r²SCAN gives a Heusler VCo₂Ga(110) slab (6.0 Å thick) (remark: doubtful) a net spin moment of 0.18 μB per atom.
r²SCAN predicts that a (10-10) film of ScCoGe (about 11 Å thick (on the ordered crystal's own axes), with Ti for the outermost Sc) has a net spin moment of 0.36 μB per atom.
PBEsol+SOC gives a NaCrF₆(001) slab (space group #225) (8.1 Å thick) a net spin moment of 0.12 μB per atom.
r²SCAN gives a Ti₂Cr₂C₃(10-11) slab (space group #166) (7.6 Å thick) a net spin moment of 0.38 μB per atom.
HSE predicts that a Pu₂Ni₂Sn(100) slab (space group #127) (10.5 Å thick) (remark: not the ground state) has a net spin moment of 2.08 μB per atom.
HLE17 gives CrSCl (space group P3m1) a net spin moment of 1.00 μB per atom.
HSE gives the (110) surface of Fe3Co2 (space group P4/mmm) (7.9 Å film) a net spin moment of 2.51 μB per atom.
LDA gives Pb2RuBiO6 (space group P21/c) (remark: not the ground state) a net spin moment of 0.19 μB per atom.
r²SCAN predicts that Mn2Ga2Ge (space group P-3m1) has a net spin moment of 1.03 μB per atom.
r²SCAN predicts that a FeCo₂(11-20) slab (space group #164) (7.9 Å thick) has a net spin moment of 2.24 μB per atom.
r²SCAN gives Y₄HfTiIr₂Si₄ (space group #121) (remark: doubtful) a net spin moment of 0.21 μB per atom.
HSEsol predicts that CrCuMn₂O₄F₄ (space group #71) has a net spin moment of 0.92 μB per atom.
HSE predicts that the (100) surface of PtNi8 (space group I4/mmm) (11.2 Å film) (remark: doubtful: the cells may be in different spin or electronic states, so their differences needn't come from the stated change) has a net spin moment of 0.82 μB per atom.
r²SCAN predicts that the (11-20) surface of Fe5Si (space group P-3m1) (7.9 Å film) has a net spin moment of 2.10 μB per atom.
r²SCAN predicts that Li₃NdBi₂ (space group #164) has a net spin moment of 0.55 μB per atom.
LDA gives Pt₂Pd₂Ni₅ (space group #12) a net spin moment of 0.52 μB per atom.
GGA-PBEsol predicts that NpAsS (space group #129) has a net spin moment of 1.21 μB per atom.
r2SCAN+rVV10 gives a K₂NiO₂(110) slab (space group #139) (5.5 Å thick) a net spin moment of 0.40 μB per atom.
GGA-PBEsol gives a cobalt(111) slab (space group #225) (6.0 Å thick) a net spin moment of 1.71 μB per atom.
GGA-PBEsol gives a FeCo₃Ni₈(10-10) slab (space group #162) (3.7 Å thick) a net spin moment of 1.21 μB per atom.
rVV10 predicts that a freestanding sheet of CrMnSe₄ (space group #10) (thickness of 2 layers) has a net spin moment of 0.86 μB per atom.
LDA gives a Mn₂ZnC(11-20) slab (space group #160) (8.4 Å thick) a net spin moment of 0.85 μB per atom.
HSE gives a (100) film of CoPt2Ni4 (about 8 Å thick (on the ordered crystal's own axes)) a net spin moment of 1.01 μB per atom.
r²SCAN gives a WTi₃O₈(001) slab (space group #71) (10.0 Å thick) a net spin moment of 0.11 μB per atom.